Calculations on NaSbBr2Cl2 in Pm (+2% biaxial strain in the (100) plane) with PBE+D3(BJ) yield a cell parameter a of 6.472 Å, a b-axis length of 4.141 Å, a c lattice constant of 7.300 Å, a crystal density of 3.445 g/cm^3, a mean nearest-neighbor separation of 2.737 Å and a minimum first-shell distance around Cl of 2.646 Å.
With hybrid DFT (HSE06), we obtain for Ga3Al2P4As in R3m a calculated band gap of 1.98 eV.
With DFT (PBEsol), we obtain for AuCu3-type LuGa3 (remark: doubtful) an average band velocity magnitude at EF of 7.899 10⁵ m/s.
Calculations on MnNbO4 in P2/c with hybrid DFT (HSE06) (remark: not the ground state) yield a net spin moment of 0.67 μ_B/atom.
Calculations on Cd3ZnS4 in P3m1 with PBE0@PBE yield a calculated band gap of 3.01 eV.
With optB88-vdW, we obtain for SnTiS2Se2 in P3m1 a volume per atom of 22.9 Å^3/atom.
With DFT (r2SCAN), we obtain for CuZn2InSe4 in I-42m a volume per atom of 23.6 Å^3/atom.
Calculations on a freestanding sheet of SnGeO4 (+0.8% uniaxial strain along a shortest lattice vector) with DFT (PBEsol) yield a cell parameter a of 3.055 Å, a b-axis length of 5.248 Å, a mean nearest-neighbor separation of 1.964 Å, a thickness t measured between outermost atomic centres of 1.987 Å, a minimum first-shell distance around Sn of 2.070 Å and a first-shell Sn bond distance (max.) of 2.083 Å.